1. non-crystalline In–Ga–Zn oxide with [In]:[Ga]:[Zn] = 1:2:1, O atom (neighbours Ga at 1.83 Å (which has 4 O), Zn at 1.89 Å (4 O), In at 2.05 Å (5 O)), defect-free, quenched sample 2, 1 eV broadening, energy scale calibrated to ZnO's measured peak: LAK with a full core hole on r2SCAN geometries (remark: not checked against measurements; a learned potential made the glass) peak cross-section of the O K-edge absorption (1st of 4 peaks) 0.47 Mb, peak cross-section of the O K-edge absorption (2nd of 4 peaks) 0.97 Mb, peak cross-section of the O K-edge absorption (3rd of 4 peaks) 0.89 Mb, peak cross-section of the O K-edge absorption (4th of 4 peaks) 0.48 Mb
2. gaseous MnMe(CO)2, name: dicarbonyl(methyl)manganese: binary-encounter-Bethe (BEB) theory on Hartree-Fock orbitals with an ωB97M-V threshold (remark: not checked against measurements; Hartree-Fock's electronic state may differ from DFT's) total electron-impact ionization cross section at 8 eV 0.140 Å², total electron-impact ionization cross section at 10 eV 0.465 Å², total electron-impact ionization cross section at 12 eV 0.965 Å², total electron-impact ionization cross section at 15 eV 1.80 Å², total electron-impact ionization cross section at 20 eV 3.69 Å², total electron-impact ionization cross section at 30 eV 7.13 Å²
3. non-crystalline In–Ga–Zn oxide with [In]:[Ga]:[Zn] = 3:1:1, O atom (of a hydroxyl; neighbours In at 2.24 Å (which has 5 O), In at 2.33 Å (6 O), In at 2.37 Å (6 O), Zn at 2.49 Å (5 O); H at 0.972 Å; 0.97 Å from the defect) at interstitial H (charge +1; as a hydroxyl; nearest metals Zn at 2.5 Å, In at 2.7 Å, Zn at 2.7 Å, In at 2.8 Å and Zn at 2.8 Å): LAK with a full core hole on r2SCAN geometries (remark: such values missed their lab check; a learned potential made the glass) shift of the onset of the O K-edge absorption (relative to the same atom without the defect) 2.23 eV, shift of the centroid of the O K-edge absorption (relative to the same atom without the defect) 1.18 eV
4. wurtzite GaN with Ca on 16.7% of the cation sites and Hf on 16.7% of the cation sites, stress-free, one quasi-random Ga32Ca8Hf8N48 cell, uniform polarization reversal through the layered hexagonal structure: r2SCAN+rVV10 volume per cation site (at the transition state) 24.68 Å³, c/a ratio (at the transition state) 1.333, computed band gap (at the transition state) 1.57 eV
5. beta-Si3N4 in P63/m, As on N's site, on the N site with 3 Si neighbours at a mean 1.74 Å, net spin 1 μB at charge -1 and 0 μB at charge -2, in a metastable form at charge -1: DD-r2SCAN (remark: one charge is never the lowest (negative U); such values missed their lab check) emission width at 0 K (electron capture at charge -1) 0.58 eV, emission width at 0 K (hole capture at charge -2) 0.52 eV
6. bare (0001) face of ruthenium, reaction Ru(EtCp)(dmpd) → C14H19Ru* + H* (by C-H scission; Ru(EtCp)(dmpd) = (2,4-dimethylpentadienyl)(ethylcyclopentadienyl)ruthenium) at a full inhibitor layer of pyridine (bound by pyridine → pyridine*; 2.5 per nm²), less one molecule per cell,, 1.57 nm² cell, gas at 10 Pa: transition-state theory on rev-vdW-DF2//r2SCAN+rVV10 (remark: not checked against measurements; an unconfirmed saddle; with estimated vibrations) Arrhenius activation energy of the reaction from the adsorbed state (250 °C) 0.30 eV, log10 of the rate constant of the reaction from the adsorbed state in s⁻¹ (250 °C) 10.2, log10 of the reverse rate constant in s⁻¹ (250 °C) 6.4, log10 of the reaction probability per collision (250 °C) 0.0
7. individual Ga atom on a free-standing 1H-MoS₂ monolayer in which O occupies one S site of the upper S plane: HSE06+rVV10 on r2SCAN+rVV10 geometries (remark: the same calculation in r2SCAN+rVV10 missed its lab check) binding energy (at its deepest site, against the free atom, positive if bound) 1.98 eV, energy relative to the free atom (at the transition state for passing through) 3.19 eV, energy relative to an adatom on the pristine sheet (at its deepest site) -0.47 eV, energy relative to an adatom on the pristine sheet (at the transition state for passing through) 4.69 eV
8. diamond(111), with one H on each top C atom, reaction C-H* + HfCl4 → C-HfCl3* + HCl (ligand exchange on a hydrogen-ended surface), 0.88 nm² cell: rev-vdW-DF2//r2SCAN+rVV10 (remark: not checked against measurements) activation barrier (from the adsorbed state) 3.63 eV, transition-state energy (relative to the separated reactants) 3.29 eV, reverse barrier (from the adsorbed products) 1.09 eV, overall barrier (largest rise from any state to a later one, desorption included) 3.63 eV
9. a shorted capacitor of polar (Pca21) Hf0.5Zr0.5O2 (111) between Rh(111) electrodes, 8 cation planes thick, ordered alloy, fcc Rh strained to fit the film, abrupt single-domain model, polarization counted from cubic fluorite: LDA on r2SCAN+rVV10 geometries (remark: the same calculation in HSE06 missed its lab check) electron barrier (interface that the polarization points away from) 1.75 eV, electron barrier (interface that the polarization points toward) 1.84 eV, hole barrier (interface that the polarization points away from) 2.22 eV, hole barrier (interface that the polarization points toward) 2.13 eV
10. antipolar orthorhombic (Pbca) HfO2 with Gd on 12.5% of the cation sites, Ce on 6.25% of the cation sites and compensating vacancies on 3.12% of the O sites, stress-free, one quasi-random Hf26Gd4Ce2O62 cell: r2SCAN+rVV10 effective coordination number of Gd 6.9, mean bond length of Gd 2.326 Å, effective coordination number of Hf 6.6, mean bond length of Hf 2.132 Å, effective coordination number of Ce 7.5, mean bond length of Ce 2.316 Å
11. *WO₂Cl₂ → *WO₂Cl + *Cl on t-WSi₂(112) (tetragonal phase, Si-terminated): RPBE//rev-vdW-DF2 (remark: it probably has a faster way to split) activation barrier from the adsorbed reactant 0.47 eV, energy of the transition state relative to the gas-phase reactant -0.98 eV
12. the gas-phase reaction Si(vinyl)(OMe)3 → Si(OMe)3 + vinyl: ωB97M(2)//PBE0-D3(BJ) (remark: not checked against measurements) bond dissociation enthalpy at 298 K 443.3 kJ/mol
13. AlN(10-10), with one NH2 on each top Al and one H on each top N, reaction NH2* + H2S → SH* + NH3 (surface group's replacement), 0.93 nm² cell: rev-vdW-DF2//r2SCAN+rVV10 (remark: not checked against measurements) adsorption energy before reaction (negative if bound) -0.33 eV, reaction energy (from the separated reactants to the separated products) -0.17 eV, reaction energy (from the separated reactants to the separated products, at the best site found) -0.35 eV, reaction energy (from the separated reactants to the adsorbed products, before desorption) -0.55 eV, desorption energy of the gaseous product 0.38 eV
14. isolated S adatom on a freestanding 2H-phase MoS₂ monolayer biaxially stretched by 4%: dielectric-dependent range-separated hybrid r2SCAN most stable charge with Fermi level in mid gap 0.00 e, only stable charge 0.00 e
15. hydrogenated amorphous silicon carbide (a-SiC:H, 42 at.% H, Si₄₀C₄₄H₆₀ cell), reaction Si-Si + H2O → Si-OH + H-Si of one molecule with one Si-Si bond, at one 2.49 Å bond picked for a low product, with the attacked Si bonded to 1 H, 2 C and 1 Si, and the leaving Si to 3 C and 1 Si at angles of 98°, 107° and 135° to the bond: r2SCAN+rVV10 (remark: this method missed its lab check on reaction energies; the glass is a bond-switching model) reaction energy (from the free gas and the empty glass, negative if favourable) -1.60 eV
16. polar orthorhombic (Pca21) Hf0.25Zr0.75O2 with Ce on 3.12% of the cation sites, stress-free, one quasi-random Zr24Hf7CeO64 cell, uniform polarization reversal through the tetragonal structure: r2SCAN+rVV10 (remark: this method missed its lab check; real films switch at far lower fields) intrinsic coercive field from the path's steepest slope (forward) 11.4 MV/cm, intrinsic coercive field from the path's steepest slope (backward) 11.5 MV/cm
17. conversion of surface-bound N(CH₃)₂ and N₂H₄ into surface-bound HN(CH₃)₂ and NH₂NH on Mo(110): RPBE//rev-vdW-DF2 (remark: not checked against measurements) reaction energy (each species adsorbed separately) -0.64 eV
18. fourth transition state in the aqueous cleavage of the Si-N bond of Si(NH2)3-NHSiH3 (a cluster model of silicon nitride) by water (helped by HF), 3 further explicit waters, etchant at 1 mol/L, associative path; at this point: Si-N breaks: B3LYP-D4/C-PCM Si-N distance (bond to the leaving group) 2.773 Å, magnitude of the imaginary frequency 38 cm-1
19. gas-phase DEA reaction SeHBr + e⁻ → SeBr + H⁻: PBE0-D3(BJ)//ωB97X-D3(BJ) (remark: not checked against measurements) thermochemical threshold energy at 0 K 2.30 eV
20. Zn₃La₂Ge₆ in Cmcm, No. 63, r2SCAN structure, axes c < a < b: r2SCAN + Boltzmann transport with a constant mean free path (remark: not checked against measurements) transverse orbital magnetoresistance Δρ/ρ (averaged over three axes, with field times mean free path at 100 T nm) 6.1 %, transverse orbital magnetoresistance Δρ/ρ (averaged over three axes, with field times mean free path at 1000 T nm) 120 %, longitudinal orbital magnetoresistance Δρ/ρ (averaged over three axes, with field times mean free path at 100 T nm) 2.5 %, longitudinal orbital magnetoresistance Δρ/ρ (averaged over three axes, with field times mean free path at 1000 T nm) 23 %
21. gaseous MoF4(NH2), name: amidotetrafluoromolybdenum: PBE0-D3(BJ)//ωB97X-D3(BJ) (remark: not checked against measurements) vertical ionization energy 9.78 eV, adiabatic ionization energy 9.43 eV, vertical electron affinity 1.80 eV, adiabatic electron affinity 2.40 eV, anion vertical detachment energy 3.01 eV
22. α-quartz silica, hafnium on the silicon site adjacent to interstitial hydrogen, charge 0, spin 1/2, about C1 symmetry, nucleus: O with 2 Si at 1.61 Å, 2.53 Å from the atom with the most spin: PBEsol on HSE06 geometries (remark: this charge is never the stable one) isotropic ¹⁷O hyperfine coupling a -3.79 MHz, axial ¹⁷O hyperfine coupling b (A∥ = a + 2b) -3.05 MHz, quadrupole coupling eQVzz/h of ¹⁷O -5.20 MHz, net spin on the atom (in its Voronoi cell) 0.016 electrons
23. tetragonal rutile tin dioxide, aluminum on the tin site, charge +1, spin 1, about C1 symmetry, nucleus: Sn with 6 O at 2.02 to 2.24 Å, 2.24 Å from the atom with the most spin: DD-PBE0 on HSE06 geometries (remark: the isotropic part lacks core polarization) isotropic ¹¹⁹Sn hyperfine coupling a 50.0 MHz, axial ¹¹⁹Sn hyperfine coupling b (A∥ = a + 2b) 2.74 MHz
24. T-phase (P42/nmc) ZrO₂ (001) film with 6 layers of metal ions and vacuum on both sides, indexed on a 3.6 × 3.6 × 5.2 Å cell, at -1.5% biaxial strain, bare: HSE06 on r2SCAN+rVV10 geometries (remark: not checked against measurements) surface energy (mean of both faces, relative to the equally strained crystal) 1.25 J/m², energy relative to the bulk monoclinic (P21/c) phase without strain 442.2 meV per cation, energy of the equally strained crystal that it was cut from relative to the bulk monoclinic (P21/c) phase without strain 116.4 meV per cation, magnitude of the difference between its faces' vacuum levels 0.00 eV
25. Si (silicon), zinc on a lattice site adjacent to interstitial hydrogen, charge 0, spin 1/2, about C1 symmetry: hybrid DFT (HSE06) (remark: probably depends on the cell's size) net spin on all the H atoms 0.01 electrons, net spin on all the Si atoms 0.88 electrons, net spin on all the Zn atoms 0.11 electrons
26. clean (100) surface of TiN, tricarbonyl(cycloheptatriene)molybdenum adsorbed on a full inhibitor layer of acetic acid (bound by AcOH → C2H3O2* + ½ H2; 5.6 per nm²), less one molecule per cell,, 1.78 nm² cell: transition-state theory on optB88-vdW//r2SCAN+rVV10 (remark: not checked against measurements; with estimated vibrations) Arrhenius activation energy of molecular desorption (250 °C) 1.27 eV, log10 of the rate constant of molecular desorption in s⁻¹ (150 °C) 5.0, log10 of the rate constant of molecular desorption in s⁻¹ (250 °C) 7.9, log10 of the rate constant of molecular desorption in s⁻¹ (350 °C) 9.9
27. RuSi (ruthenium monosilicide) in Pm-3m, No. 221, ruthenium antisite on the silicon site: RPBE + defect scattering theory (remark: not checked against measurements) residual resistivity in the dilute limit 24.4 μΩ cm per at.%
28. homogeneous gas reaction Nb(CH₃)₃Cl₂ + SiH₂ → Nb(SiH₂CH₃)(CH₃)₂Cl₂ (bond insertion): ωB97X-D3(BJ) Nb-C distance (reacting bond in the first reactant) 2.13 Å, Nb-C Mayer bond order (reacting bond in the first reactant) 1.13, Hirshfeld charge on the Nb in the first reactant 0.79 e
29. gas-phase reaction InF3(PMe3) → InF3 + PMe3: a collision-limit estimate on CCSD(T)//PBE0-D3(BJ) (remark: not checked against measurements) log10 of an upper bound on the high-pressure rate constant in s⁻¹ (200 °C) 0.2, log10 of an upper bound on the high-pressure rate constant in s⁻¹ (300 °C) 3.1, log10 of an upper bound on the high-pressure rate constant in s⁻¹ (400 °C) 5.2
30. beta-gallium oxide in C2/m, No. 12, silver on the gallium site, on the Ga site with 6 O neighbours at a mean 2.00 Å, net spin 1 μB at charge -1 and 0 μB at charge -2: DD-r2SCAN (remark: such values missed their lab check) relaxation energy (charge -1, from the geometry of charge -2) 1.35 eV, Huang Rhys factor (charge -1, from the geometry of charge -2) 41, effective phonon energy (charge -1, along the -1/-2 configuration coordinate) 28 meV, relaxation energy (charge -2, from the geometry of charge -1) 1.35 eV, Huang Rhys factor (charge -2, from the geometry of charge -1) 45, effective phonon energy (charge -2, along the -1/-2 configuration coordinate) 25 meV
31. non-crystalline In–Ga–Zn oxide with [In]:[Ga]:[Zn] = 5:1:3, O atom (neighbours In at 2.06 Å (which has 6 O), In at 2.07 Å (5 O), In at 2.08 Å (5 O)), defect-free, quenched sample 3, 1 eV broadening, energy scale calibrated to ZnO's measured peak: r2SCAN with a full core hole (remark: not checked against measurements; a learned potential made the glass) peak cross-section of the O K-edge absorption (1st of 3 peaks) 0.75 Mb, peak cross-section of the O K-edge absorption (2nd of 3 peaks) 0.89 Mb, peak cross-section of the O K-edge absorption (3rd of 3 peaks) 0.65 Mb
32. amorphous ternary oxide containing indium and zinc in a mole ratio of 1 to 1, In atom (neighbours O at 2.12, 2.12, 2.16, 2.17 and 2.19 Å; nearest metal Zn at 2.99 Å; 4.8 Å from the defect) at an O vacancy (charge +1; the missing O was bonded to 3 In and 1 Zn; nearest metals Zn at 1.8 Å, In at 2.1 Å, In at 2.1 Å, In at 2.9 Å and In at 3.1 Å): LAK on r2SCAN geometries (remark: a learned potential made the glass; it may ionize in a larger cell; this form is never the stable one in HSE06) net s spin on the atom (in its PAW sphere) 0.002 electrons, net p spin on the atom (in its PAW sphere) 0.001 electrons, net d spin on the atom (in its PAW sphere) 0.000 electrons